Calculated properties

When the cleavage of the Ge–Sn bond by aqueous HF₂⁻ in the GeH₂(OH)-SnH₃ cluster model of GeSn (reactants plus 3 explicit H2O, etchant conc. 1 M, direct non-adduct route) is calculated with LC-ωPBE-D3(BJ)/SMD//B3LYP-D4 (remark: this method missed its lab check), the Gibbs energy of activation at 25 °C taken as the largest increase from the reactants or any preceding minimum is 121.2 kJ/mol and the log₁₀(k_TST/s⁻¹) per bond (25 °C, [etchant] = 1 M) is -8.4.